## amorphous SiO2 between TiN(001) electrodes with 1.7 more O per nm², Ti atom (bonded to 6 N at 1.98 to 2.37 Å; bonded to the added N; in the electrode's outer plane) at N on O's site (1.9 Å into the amorphous SiO2 from the electrode's outer plane) in a stack
LAK ΔSCF on r2SCAN geometries results
remark: atoms' shifts narrowly missed their lab check; one small model of the interface
defect-induced shift in the Ti 2p binding energy of the same atom: 0.21 eV

## TiN(111)/Hf0.5Zr0.5O2/TiN(111) heterostructure with an orthorhombic Hf0.5Zr0.5O2 layer, Ti atom (bonded to 3 N at 2.07 to 2.11 Å and 1 O at 2.15 Å; 4.1 Å from the defect's centre; in the electrode's outer plane that the polarization points away from) at F on O's site (1.4 Å outside the electrode's outer plane that the polarization points away from) in a stack
LAK ΔSCF on r2SCAN geometries results
remark: atoms' shifts narrowly missed their lab check; one small model of the interface; atoms move off their sites; the stack's own moments are left out
defect-induced shift in the Ti 2p binding energy of the same atom: -0.16 eV

## β-Ga2O3 (space group C2/m, monoclinic), (C_O–Ti_Ga) defect complex, charge -1, on the O site with 4 Ga at 1.87 to 2.07 Å and the Ga site with 6 O at 1.94 to 2.07 Å, atom: Ti with 5 O at 1.91 to 2.22 Å and 1 C at 1.93 Å, part of the defect
r2SCAN ΔSCF results
remark: such values missed their lab check, which had only other elements; less sure, as charge may have moved towards the hole
Ti 2p core-level shift with respect to Ti_Ga in the +1 charge state: -2.52 eV
final-state contribution to the Ti 2p core-level shift relative to Ti on the Ga site in charge state +1: -0.19 eV

## TiN(001)/a-Al2O3/TiN(001) stack with 5.2 extra O atoms per nm², Ti atom (bonded to 6 N at 1.77 to 2.41 Å; bonded to the added N; in the electrode's outer plane) at N on O's site (1.9 Å into the amorphous Al2O3 from the electrode's outer plane) in a stack
r2SCAN ΔSCF results
remark: atoms' shifts narrowly missed their lab check; one small model of the interface; the stack has a lower, rebuilt form
defect-induced shift in the Ti 2p binding energy of the same atom: -0.54 eV